DFT results

MACE-MPA-0 (machine-learned potential) gives hafnium(IV) sulfide (space group P42/nmc) a cell volume per atom of 20.6 A^3/atom.